Task: estimate the r2SCAN result for Fe on La's site in hexagonal La2O3 [P-3m1].
Answer: Bader charge of the Fe atom (defect charge -3) 0.41 e

Q: What does optB88-vdW//rev-vdW-DF2 give for the elementary step CCO* → CO* + C* over Mo(321) in the presence of 18.9 preadsorbed O* per nm² (surface cell area 1.11 nm²) (remark: the same calculation in rev-vdW-DF2 missed its lab check on clean surfaces' barriers; the surface itself rearranges; the layer rearranges into a higher form than its reference, and a lower one may exist; an adsorbed state may be short-lived; the layer has a lower arrangement that the search missed; counts from the reactant's rearranged layer; may include a further rebuilding of the surface)?
A: The reverse activation barrier from the separately adsorbed products is 4.00 eV.

Task: estimate the rev-vdW-DF2 result for the reaction Si2H6* → 2 SiH3* on Si-terminated NbSi2(10-12) precovered with 5.2 I per nm² (surface cell area 1.53 nm²) (remark: this method missed its lab check on clean surfaces' barriers; the surface itself rearranges; an adsorbed state may be short-lived; the layer rearranges into a higher form than its reference, and a lower one may exist; no saddle, and the path may rise further).
Answer: energy of the proposed path's top above the adsorbed reactant 1.55 eV

Task: estimate the r²SCAN on HSE06 geometries result for the Sc_Si–Al_Si complex in 4H-CSi (4H, charge state -1, S = 1/2, hexagonal and quasi-cubic Si sites, approximately Cs symmetry).
Answer: net spin on all the Al atoms 0.01 electrons, net spin on all the C atoms 0.86 electrons, net spin on all the Sc atoms 0.11 electrons and net spin on all the Si atoms 0.02 electrons

Q: What does transition-state theory on RPBE//r²SCAN+rVV10 give for the etch step (*N)2(*NH)SiF + HF(g) + NH3(g) → (*N)2SiF2···*NH2 + NH3(g) (HF adding across the Si-N back bond (to *NH), with NH3 as the proton's relay) on β-Si3N4(0001) terminated with 6.0 OH/nm² and 6.0 NH/nm² (1.50 nm² surface cell) (remark: r2SCAN+rVV10 missed its lab check on barriers; a lower path may exist; the surface is metastable, as it has a lower form)?
A: The log10 of the rate constant of crossing the barrier in s⁻¹ (from the adsorbed state, 25 °C) is -19.7, the log10 of the rate constant of crossing the barrier in s⁻¹ (from the adsorbed state, 250 °C) is -5.9 and the log10 of the rate constant of crossing the barrier in s⁻¹ (from the adsorbed state, 600 °C) is 1.5.

Q: What does DD-r²SCAN give for the Sn_Si–N_Si complex in diamond cubic Si [Fd-3m] (spin-polarized, total moment 0 μB at charge state +1 and 1 μB at charge state 0) (remark: such values missed their lab check)?
A: The relaxation energy (charge +1, from the geometry of charge 0) is 0.35 eV, the Huang Rhys factor (charge +1, from the geometry of charge 0) is 13, the effective phonon energy (charge +1, along the +1/0 configuration coordinate) is 26 meV, the relaxation energy (charge 0, from the geometry of charge +1) is 0.12 eV, the Huang Rhys factor (charge 0, from the geometry of charge +1) is 6.6 and the effective phonon energy (charge 0, along the +1/0 configuration coordinate) is 18 meV.

Task: estimate the LAK ΔSCF on r²SCAN geometries result for the nearest metal to an H on metal at an O vacancy holding two H (charge +2) in amorphous multicomponent oxide with In, Ga and Zn cations in a mole ratio of 4:1:1 (remark: not checked against measurements; a learned potential made the glass; without the cell's charged background, about 0.2 eV higher per unit of positive charge; some sites aren't minima in HSE06; some sites include a lasting rearrangement of the glass).
Answer: core-level In 3d binding-energy shift (relative to its element's mean in the defect-free film, mean over 6 sites where that is In) 0.21 eV, core-level In 3d binding-energy shift (relative to its element's mean in the defect-free film, lowest of 6 sites where that is In) -0.02 eV, core-level In 3d binding-energy shift (relative to its element's mean in the defect-free film, highest of 6 sites where that is In) 0.47 eV, core-level In 3d binding-energy shift (relative to its element's mean in the defect-free film, mean over the 3 sites where it's bonded to 4 O and 1 H) 0.29 eV and core-level In 3d binding-energy shift (relative to its element's mean in the defect-free film, mean over the 3 sites where it's bonded to 5 O and 1 H) 0.12 eV

Q: What does r²SCAN with semicore states give for a Ga atom (bonded to 5 O at 1.81 to 2.06 Å) in amorphous In-Ga-Zn oxide (In:Ga:Zn = 2:3:1) (defect-free, quenched sample 6) (remark: such values missed their lab check; a learned potential made the glass)?
A: The quadrupole coupling C_Q of ⁷¹Ga is -39.3 MHz.